DFT results

compound  space group  system  method  lowest optical phonon frequency at Γ (imaginary shown as negative) [1/cm]
indium gallium arsenide (InGa₃As₄)  Amm2  +4.5% (001) biaxial strain  DFT-r2SCAN  57.14
sodium lithium sulfide (NaLiS₂)  P6₃/mmc  -  DFT-PBEsol  -49.57
SnSSe  -  sheet, +2.4% biaxial strain in its plane  rev-vdW-DF2  124.2
lead yttrium niobium oxide (Pb₂YNbO₆)  Fm3̄m  -  SevenNet-l3i5 (machine-learned potential)  -193.3
zirconium tin sulfide (ZrSnS₄)  P3̄m1  -  DFT (LDA)  34.94
cubic thorium dioxide  -  +3.6% [001]/[110] shear strain  PET-MAD-S 1.6 (machine-learned potential)  255.1
copper gallium aluminum oxide (Cu₂GaAlO₄)  P3̄m1  +2.4% (101̄0) biaxial strain  MACE-MPA-0 (machine-learned potential)  65.52
sodium lanthanum zirconium oxide (NaLaZr₂O₆)  Cm  -  DFT (LDA)  -83.27
vanadium platinum silicide (VPt₂Si₃)  Pmc2₁  -  MACE-MPA-0 (machine-learned potential)  49.45
D022 TaAl3  I4/mmm  -2% uniaxial strain along [110]  PET-OMat-S (machine-learned potential)  164.5
In2AlSb3  I-4m2  -  DFT-r2SCAN  41.80
indium gallium sulfide (InGaS₂)  P6̄m2  +4.5% biaxial (0001) strain at constant perpendicular cell length  optB88-vdW  31.77